formula & symmetry & theory & result \\
\hline
hexagonal Zn6TiSc2 & P6/mmm & r²SCAN & plasma frequency 4.50 eV; rms Fermi velocity 4.83 ×10⁵ m/s; resistivity times mean free path 12.7 ×10⁻¹⁶ Ω m²; lowest plasma frequency 3.66 eV; highest plasma frequency 5.82 eV; resistivity times mean free path along best axis 7.91 ×10⁻¹⁶ Ω m² \\
tetragonal Au8Ag4Ca & I4/mmm & r²SCAN & mean Bader charge (Ca) 1.53 e; mean Bader charge (Ag) 0.17 e; mean Bader charge (Au) -0.28 e \\
orthorhombic AgSrAsO4 & Cmcm & r²SCAN & bulk over shear modulus 3.39; longitudinal sound speed 4.78 km/s; transverse sound speed 2.20 km/s; mean sound speed 2.48 km/s; Debye temperature 298 K; minimum lattice thermal conductivity 0.83 W/(m K) \\
orthorhombic MgLaGe2 & Pnma & r²SCAN & permittivity at 633 nm (ε1) 5.8; permittivity at 633 nm (ε2) 17 \\
monoclinic RhMg3Ca & P21/m & r²SCAN & energy of formation -0.26 eV/atom \\
orthorhombic MoOBr2 & Immm & HSE06 & sizes of the largest moments within atomic spheres (Mo) 1.01 μB \\
rhombohedral Ta3ScPb4O13 & R3m & r²SCAN & mean Bader basin volume (Pb) 22.0 Å³; mean Bader basin volume (Sc) 8.5 Å³; mean Bader basin volume (Ta) 9.0 Å³; mean Bader basin volume (O) 13.6 Å³ \\
Ag2GeO2F2 & C2/m & r²SCAN & distance to the next valence band 0.12 eV \\